Computed values

crystal	space group	method	remark	result
Mg6RuGa2	P-62m	r2SCAN	metallic, and in good metals electrons carry most of the heat	ratio of bulk modulus to shear modulus 1.60; vl 5.40 km/s; shear-wave speed cs 3.15 km/s; average acoustic velocity 3.49 km/s; ΘD 392 K; minimum lattice thermal conductivity 0.93 W/mK
C9H3N3	C2/c	r2SCAN+rVV10	-	density-of-states mass of conduction electrons 4.2 mₑ; 300 K effective density of conduction-band states NC 2.2e+20 cm^-3; splitting between the lowest and second-lowest conduction bands 0.06 eV; effective mass of holes 5.2 mₑ; density of states effective mass of holes 11 mₑ; NV (300 K) 8.7e+20 cm^-3
Li4Sr3Si2N6	C2/m	r2SCAN	-	effective mass of electrons along the crystallographic b axis 0.33 mₑ; electron effective mass along a direction 21° from [10−1] 1.4 mₑ; electron effective mass along a direction 21° from [101] 3.5 mₑ
Li2Sr3Zn2P4	P-3m1	HSE06	-	calculated smallest direct band-gap energy Eg,dir 1.28 eV; calculated E_gap with SO coupling 1.22 eV
KBaVS4	P2_1/m	r2SCAN+rVV10	-	density-of-states mass of conduction electrons 2.5 mₑ; 300 K effective density of conduction-band states NC 1e+20 cm^-3; splitting between the lowest and second-lowest conduction bands 0.13 eV; effective mass of holes 1.5 mₑ; density of states effective mass of holes 3.5 mₑ; NV (300 K) 1.7e+20 cm^-3
Y5ZrAs6	C2/m	r2SCAN	-	Vzz(Zr) 0.28 ×10²¹ V/m²; asymmetry parameter of the electric field gradient at Zr 0.27; Zr quadrupolar coupling constant CQ (absolute value) 1.21 MHz; frequency of the uppermost Zr NQR line 0.357 MHz
TlAlOS	Pca2_1	r2SCAN+rVV10	-	calculated smallest direct band-gap energy Eg,dir 1.78 eV; calculated E_gap with SO coupling 1.51 eV
Na2Si2S5	Cmcm	r2SCAN	-	density-of-states mass of conduction electrons 1.3 mₑ; 300 K effective density of conduction-band states NC 3.8e+19 cm^-3; splitting between the lowest and second-lowest conduction bands 0.06 eV; effective mass of holes 2.3 mₑ; density of states effective mass of holes 8.7 mₑ; NV (300 K) 6.4e+20 cm^-3